Simulation summary

Task: estimate the PET-OMat-S (machine-learned potential) result for ZnSiN2 [R3m, no. 160].
Answer: elastic constant C44 78.16 GPa